Simulation summary

When Zr2Al (space group I4/mcm) is calculated with linear response in r2SCAN, the dimensionless e-ph coupling constant is 0.54.
When ScZr2Sn (space group P4/mmm) is calculated with linear response in PBEsol, the dimensionless e-ph coupling constant is 0.90.
When AlGaCu (space group F-43m) is calculated with linear response in r2SCAN, the dimensionless e-ph coupling constant is 0.33.
When RuIrInSn3 (space group R3m) is calculated with linear response in PBEsol, the dimensionless e-ph coupling constant is 0.83.
We ran linear response in PBEsol on lanthanum platinum borocarbide (LaPt2B2C) (space group I4/mmm) and found that its dimensionless e-ph coupling constant is 0.69.
We ran linear response in PBEsol on Ga2PtBa4 (space group P-3m1) and found that its dimensionless e-ph coupling constant is 0.18.
When AlCa2Ge2 (space group P4/mbm) is calculated with linear response in PBEsol, the dimensionless e-ph coupling constant is 0.89.
We ran linear response in PBEsol on Tl3Ba (space group Cmcm) and found that its dimensionless e-ph coupling constant is 0.72.
We ran linear response in PBEsol on Cu2AgAsTe4 (space group I-42m) and found that its dimensionless e-ph coupling constant is 0.21.
We ran linear response in PBEsol on Mg3Li (space group Fm-3m) and found that its dimensionless e-ph coupling constant is 0.25.
When GaRhLi2 (space group F-43m) is calculated with linear response in PBEsol, the dimensionless e-ph coupling constant is 0.29.
We ran linear response in r2SCAN on ZrHCl (space group R-3m) and found that its dimensionless e-ph coupling constant is 0.64.